DFT results

When an ordered monolayer of the thiol C11H24S (R-SH → RS* + ½ H2, R = undecyl) on unmodified platinum (111) (3.75 molecules per nm², 1 per cell) is calculated with optB88-vdW on rev-vdW-DF2 geometries (remark: this kind of calculation missed its lab check; such changes were mostly too negative; noisy by about 0.05 eV), the change in work function after coating (Δφ) is -2.04 eV.

We ran BEEF-vdW on rev-vdW-DF2 geometries on an ordered monolayer of the carboxylic acid C12H25NO2 (R-COOH → RCOO* + ½ H2, R = 11-aminoundecyl) on unmodified copper (111) (4.55 molecules per nm², 1 per cell) (remark: this kind of calculation missed its lab check; such changes were mostly too negative) and found that its change in work function after coating (Δφ) is -1.74 eV.

When an ordered monolayer of the sulfonic acid C18H38O3S (R-SO3H → RSO3* + H*, R = octadecyl, H* on a surface anion) on bare anatase TiO2(101) (3.45 molecules per nm², 2 per cell) is calculated with optB88-vdW on rev-vdW-DF2 geometries (remark: this kind of calculation missed its lab check; such changes were mostly too negative), the work function change upon coating (vacuum level shift, no band bending) is -0.39 eV.

We ran rev-vdW-DF2 on an ordered monolayer of the thiol C11H24S (R-SH → RS* + ½ H2, R = undecyl) on unmodified tungsten (110) (4.04 molecules per nm², 2 per cell) (remark: this kind of calculation missed its lab check; such changes were mostly too negative) and found that its change in work function after coating (Δφ) is -2.03 eV.

When an ordered monolayer of the thiol C12H10S (R-SH → RS* + ½ H2, R = biphenyl-4-yl) on unmodified TiN (100) surface (3.74 molecules per nm², 1 per cell) is calculated with BEEF-vdW on rev-vdW-DF2 geometries (remark: this kind of calculation missed its lab check; such changes were mostly too negative), the change in work function after coating (Δφ) is 0.97 eV.

We ran r2SCAN+rVV10 on rev-vdW-DF2 geometries on an ordered monolayer of C6H6O (R-OH → RO* + H*, R = phenyl, H* on a surface anion) on adsorbate-free α-Al₂O₃(0001) (3.41 molecules per nm², 2 per cell) (remark: this kind of calculation missed its lab check; such changes were mostly too negative) and found that its work function change upon coating (vacuum level shift, no band bending) is 0.17 eV.

When an ordered monolayer of the phosphonic acid C6H7O3P (R-PO(OH)2 → RPO3H* + H*, R = phenyl, H* on a surface anion) on pristine (001) facet of monoclinic-phase HfO₂ (2.53 molecules per nm², 2 per cell) is calculated with rev-vdW-DF2 (remark: this kind of calculation missed its lab check; such changes were mostly too negative; protons moved, so the layer isn't quite the equation's product; includes a rearrangement of the surface), the work function change upon coating (vacuum level shift, no band bending) is -2.33 eV.

When an ordered monolayer of the thiol C11H25NS (R-SH → RS* + ½ H2, R = 11-aminoundecyl) on bare Au(111) (3.92 molecules per nm², 2 per cell) is calculated with rev-vdW-DF2 (remark: this kind of calculation missed its lab check; without the metal adatoms that real thiolates bind; such changes were mostly too negative; without the herringbone reconstruction), the change in work function after coating (Δφ) is -1.15 eV.

We ran rev-vdW-DF2 on an ordered monolayer of the phosphonic acid C6H2F5O3P (R-PO(OH)2 → RPO3H* + H*, R = pentafluorophenyl, H* on a surface anion) on unmodified Cu₂O (111) surface (2.15 molecules per nm², 2 per cell) (remark: this kind of calculation missed its lab check; such changes were mostly too negative; a non-stoichiometric surface may be more stable; a proton has passed between the heads, so the equation gives their average form; includes a rearrangement of the surface) and found that its work function change upon coating (vacuum level shift, no band bending) is 0.49 eV.

We ran BEEF-vdW on rev-vdW-DF2 geometries on an ordered monolayer of the alkyne C6H10 (R-C≡CH → RCC* + ½ H2, R = butyl) on unmodified molybdenum (110) (4.77 molecules per nm², 1 per cell) (remark: this kind of calculation missed its lab check; such changes were mostly too negative) and found that its change in work function after coating (Δφ) is -0.75 eV.

When an ordered monolayer of the silanetriol C12H28O3Si (O-H* + R-Si(OH)3 → O-Si(OH)2R* + H2O, R = dodecyl) on hydroxylated (0001) surface of α-quartz SiO₂ (geminal silanols, 9.7 OH/nm²) (4.87 molecules per nm², 1 per cell) is calculated with optB88-vdW on rev-vdW-DF2 geometries (remark: this kind of calculation missed its lab check; such changes were mostly too negative; the silanes aren't cross-linked; includes a rearrangement of the surface), the work function change upon coating (vacuum level shift, no band bending) is -1.52 eV.

When an ordered monolayer of the thiol C11H24OS (R-SH → RS* + ½ H2, R = 11-hydroxyundecyl) on unmodified cobalt (0001) (5.44 molecules per nm², 2 per cell) is calculated with rev-vdW-DF2 (remark: this kind of calculation missed its lab check; such changes were mostly too negative), the change in work function after coating (Δφ) is -1.98 eV.

When an ordered monolayer of the phosphonic acid C11H25O3P (R-PO(OH)2 → RPO3H* + H*, R = undecyl, H* on a surface anion) on pristine (1̄11) facet of monoclinic-phase ZrO₂ (2.25 molecules per nm², 1 per cell) is calculated with r2SCAN+rVV10 on rev-vdW-DF2 geometries (remark: this kind of calculation missed its lab check; such changes were mostly too negative; protons moved, so the layer isn't quite the equation's product), the work function change upon coating (vacuum level shift, no band bending) is -1.03 eV.

We ran BEEF-vdW on rev-vdW-DF2 geometries on an ordered monolayer of the alkyne C14H26 (R-C≡CH → RCC* + ½ H2, R = dodecyl) on unmodified ruthenium (0001) (5.29 molecules per nm², 1 per cell) (remark: this kind of calculation missed its lab check; such changes were mostly too negative) and found that its change in work function after coating (Δφ) is -1.35 eV.

When an ordered monolayer of the phosphonic acid C12H24F3O3P (R-PO(OH)2 → RPO3H* + H*, R = 12,12,12-trifluorododecyl, H* on a surface anion) on bare monoclinic WO3(001) (3.69 molecules per nm², 2 per cell) is calculated with r2SCAN+rVV10 on rev-vdW-DF2 geometries (remark: this kind of calculation missed its lab check; such changes were mostly too negative; protons moved, so the layer isn't quite the equation's product), the work function change upon coating (vacuum level shift, no band bending) is -0.74 eV.

We ran optB88-vdW on rev-vdW-DF2 geometries on an ordered monolayer of the alkene C8H7F9 (Si-H* + R-CH=CH2 → Si-CH2CH2R*, R = 1H,1H,2H,2H-perfluorohexyl) on H/Si(100)-(2×1) (1 H on each dimer atom) (2.26 molecules per nm², 2 per cell) (remark: this kind of calculation missed its lab check; such changes were mostly too negative) and found that its work function change upon coating (vacuum level shift, no band bending) is 0.44 eV.